{"formula": "adsorbate-free Si(001)-(2x1)", "case": "band of the antisymmetric Si-H stretch of SiH3 bonded to Ge (2 modes per cell) at the reacting site after the step SiH4(g) → SiH3* + H* (at neighbouring atoms of two dimers in one row (bare Ge and bare Ge)), cell covering 2.4 square nanometres", "xc": "PBEsol", "remark": "the product may have lower forms", "bond length averaged over the stretching bonds [Å]": 1.497}